Simulation summary

Task: estimate the PET-OMat-S (machine-learned potential) result for tetragonal ordered W₀.₅Mo₀.₅Si (P4mm).
Answer: E_f -0.33 eV/atom

Q: What does DFT-PBEsol give for the (010) surface of Na2CrF4 (P21/c) (9.4 Å film)?
A: The electron affinity is 1.58 eV.

Q: What does DFT-r2SCAN give for a neutral Sr-on-Zr antisite in Sr2ZrAlO6 (Fm-3m) (40-atom cell, from the pure elements)?
A: The defect formation enthalpy ΔH_f is 10.14 eV.

Q: What does DFT-PBEsol give for B substituting for C in Ge2Si5C (Amm2) (1 in 4)?
A: The substitution energy E_sub is -1.43 eV.

Task: estimate the r2SCAN+SOC result for a neutral lanthanum vacancy (VLa) in tetragonal LaIrRhSnP (P4/nmm) (30 atoms per supercell, pure elements as reference).
Answer: defect formation enthalpy ΔH_f 4.68 eV

Task: estimate the MACE-MPA-0 (machine-learned potential) result for CaCu3SiGe3O12 (R-3).
Answer: transverse elastic wave velocity in the polycrystal 4.484 km s⁻¹ and Debye temperature Θ_D from the average sound velocity 698.2 K

Q: What does DFT-PBEsol give for neutral antisite cobalt on the niobium sublattice (CoNb) (next to 1 Co and 7 Mo) in monoclinic Nb₆Mo₅Co (C2/m) (24 atoms per supercell, pure elements as reference)?
A: The defect formation enthalpy ΔH_f is 1.47 eV.

Q: What does DD-r2SCANH give for tetragonal ordered Sr₀.₅Ca₀.₅O (P4/mmm)?
A: The theoretical largest gap near E_F is 6.314 eV and the theoretical electronic gap between occupied and empty levels is 6.314 eV.